First-principles data

Ti4Fe2As3 in Amm2 was studied in r2SCAN, where its energy of formation equals -0.74 eV per atom.
Within LDA, MgGeN2 in P2_1/c (remark: doubtful: it includes the strain energy of another functional's geometry) is found to have an energy of formation of -0.81 eV per atom.